First-principles data

| Crystal | Space group | Case | Method | Remark | Result |
|---|---|---|---|---|---|
| In$_2$Al$_2$P$_3$As | P$\bar{4}$m2, no. 115 | -1.5% uniaxial strain along [110] | PET-MAD-S 1.6 (machine-learned potential) | - | strain energy 1.001 meV per atom; uniaxial tensile stress (negative in compression) -0.924 GPa |
| Ge$_3$Ga$_3$Sb$_3$SeS$_2$ | P31m, no. 157 | +2% uniaxial strain along [11-20], other dimensions held | rVV10 | - | strain energy 2.668 meV per atom; uniaxial tensile stress (negative in compression) 1.542 GPa |
| stannite Cu$_2$CdSiTe$_4$ | I$\bar{4}$2m, no. 121 | -1% uniaxial strain along [100] | r2SCAN meta-GGA | - | strain energy 0.360 meV per atom; uniaxial tensile stress (negative in compression) -0.413 GPa |
| CaSn$_2$S$_3$ | I4/mmm, no. 139 | +1.5% uniaxial strain along [100], other dimensions held | GGA-PBEsol | - | strain energy 1.716 meV per atom; uniaxial tensile stress (negative in compression) 1.545 GPa |
| Mg2Al2Te4Se | P-3m1 | +1% uniaxial strain along [1-100], other dimensions held | PET-OMAD-S+D3(BJ) (machine-learned potential) | - | strain energy 0.567 meV per atom; uniaxial tensile stress (negative in compression) 0.694 GPa |
| cubic SrTiO$_3$ | Pm$\bar{3}$m, no. 221 | +1.12% shear strain between [110] and [001] | GGA-PBEsol | - | strain energy 0.558 meV per atom; σ$_{shear}$ 1.280 GPa |
| thortveitite-type Sc$_2$Ge$_2$O$_7$ | - | -1.5% biaxial strain in the (100) plane | MS1 | - | strain energy 3.420 meV per atom; average in-plane stress (tensile positive) -2.181 GPa |
| SiC | P3m1, no. 156 | -1.5% biaxial strain in the (11-20) plane | GGA-PBEsol | - | strain energy 8.195 meV per atom; average in-plane stress (tensile positive) -8.622 GPa |
| AlGaNP | P1 | +1.5% uniaxial strain along [100] | GGA-PBEsol | - | strain energy 1.081 meV per atom; uniaxial tensile stress (negative in compression) 1.745 GPa |
| Ga$_3$AlPAs$_3$ | Pmm2, no. 25 | +1.5% uniaxial strain along [010] | GFN1-xTB (tight binding) | - | strain energy 0.974 meV per atom; uniaxial tensile stress (negative in compression) 0.977 GPa |
| zinc-blende InP | F-43m | +2.4% shear strain between [110] and [001] | r2SCAN+SOC | - | strain energy 2.125 meV per atom; σ$_{shear}$ 1.102 GPa |
| ordered HgSe$_{0.4}$Te$_{0.6}$ | R3m, no. 160 | +1.5% uniaxial strain along [1-100] | GAM | - | strain energy 0.609 meV per atom; uniaxial tensile stress (negative in compression) 0.447 GPa |
| TaRuAs | F-43m | +1.5% biaxial strain in the (111) plane | PET-OMat-S (machine-learned potential) | - | strain energy 6.206 meV per atom; average in-plane stress (tensile positive) 3.619 GPa |
| ordered Si$_{0.5}$Sn$_{0.5}$ | P6$_3$mc, no. 186 | -0.5% biaxial strain in the (0001) plane | DFT-LDA | - | strain energy 0.668 meV per atom; average in-plane stress (tensile positive) -0.824 GPa |
| B$_3$N$_2$P | Imm2, no. 44 | -1.5% biaxial strain in the (100) plane | SCAN+rVV10 | - | strain energy 8.781 meV per atom; average in-plane stress (tensile positive) -12.15 GPa |
| MgZnSSe | R3m, no. 160 | +3% biaxial strain in the (10-10) plane, other dimensions held | CHGNet 0.3.0 (machine-learned potential) | - | strain energy 13.03 meV per atom; average in-plane stress (tensile positive) 2.789 GPa |
| beta-HgS | - | +1% uniaxial strain along [001], other dimensions held | r2SCAN meta-GGA | - | strain energy 0.542 meV per atom; uniaxial tensile stress (negative in compression) 0.669 GPa |
| chalcopyrite CdSnAs$_2$ | I$\bar{4}$2d, no. 122 | +1% uniaxial strain along [110] | HISS | doubtful: the k-mesh, or the interpolation on it, may be too coarse | strain energy 0.863 meV per atom; uniaxial tensile stress (negative in compression) 0.969 GPa |
| MgHg2Zn3Te6 | P3m1 | -3.6% uniaxial strain along [0001] | BLYP+U | - | strain energy 8.256 meV per atom; uniaxial tensile stress (negative in compression) -2.095 GPa |
| Cs$_2$SrCdCl$_6$ | Fm$\bar{3}$m, no. 225 | +0.8% biaxial strain in the (110) plane | GGA-PBEsol | - | strain energy 0.531 meV per atom; average in-plane stress (tensile positive) 0.331 GPa |
| Mg$_2$CdZn$_2$S$_5$ | I$\bar{4}$m2, no. 119 | +3% biaxial strain in the (001) plane, other dimensions held | PET-MAD-S 1.6+D3(BJ) (machine-learned potential) | - | strain energy 16.24 meV per atom; average in-plane stress (tensile positive) 3.785 GPa |
| RuAl$_2$ | I4/mmm, no. 139 | -2.25% uniaxial strain along [110] | GGA-PBEsol | - | strain energy 6.868 meV per atom; uniaxial tensile stress (negative in compression) -7.172 GPa |
| LiSrP | P$\bar{6}$m2, no. 187 | +1.2% biaxial strain in the (11-20) plane | DFT-LDA | - | strain energy 1.982 meV per atom; average in-plane stress (tensile positive) 1.320 GPa |
| Mg$_2$Cd$_2$HgTe$_5$ | Imm2, no. 44 | -0.8% biaxial strain in the (100) plane | r2SCAN meta-GGA | - | strain energy 0.858 meV per atom; average in-plane stress (tensile positive) -0.499 GPa |